CuGaOS (P2_1/c) by r2SCAN+SOC (remark: The undoped crystal's own electrons and holes change the coefficient by 10 μV/K or more up to 10¹⁹ per cm³ at 600 K and up to 10²⁰ at 900 K, and the second set's often at heavier doping and lower temperature too. Those values, of which some even have their sign reversed, hang on the gap, and on giving electrons and holes the same relaxation time. r2SCAN usually makes a gap too narrow. HSE06 gives these bands a gap of 1.33 eV) -> electrical conductivity divided by relaxation time (undoped, third-best conducting axis, 300 K) 0.00080 ×10¹⁸ per Ω m s, electrical conductivity divided by relaxation time (undoped, third-best conducting axis, 600 K) 0.14 ×10¹⁸ per Ω m s, electrical conductivity divided by relaxation time (undoped, third-best conducting axis, 900 K) 0.86 ×10¹⁸ per Ω m s
ordered ZnSnSb1.5As0.5 (C2) by HSE06+SOC -> intrinsic electrical conductivity divided by the relaxation time at 300 K 0.00070 ×10¹⁸ per Ω m s, intrinsic electrical conductivity divided by the relaxation time at 600 K 0.063 ×10¹⁸ per Ω m s, intrinsic electrical conductivity divided by the relaxation time at 900 K 0.42 ×10¹⁸ per Ω m s